Calculated properties

| Crystal | Case | Functional | Remark | Shortest O–Hf bond length [angstrom] | Distance from O to its farthest bonded Hf neighbor [angstrom] | O(surface)-Hf(adsorbate) bond distance [angstrom] |
|---|---|---|---|---|---|---|
| (001)-oriented monoclinic HfO₂ after surface hydroxylation (7.6 × 10¹⁴ OH/cm² in bridging sites) | surface O atom (bonded to 2 Hf, and to Hf of the adsorbate; 0.7 Å below the adsorbate-free surface's top heavy atom) beside the adsorbed product of the step O-Hf(NEtMe)3* + H2O → O-Hf(NEtMe)2(OH)* + HNEtMe (earlier: Hf(NEtMe)4 binds at O-H and loses NEtMe as HNEtMe), surface concentration Γ = 0.95 nm⁻² | r2SCAN+rVV10 | the product may have lower forms | 2.03 | 2.14 | 2.17 |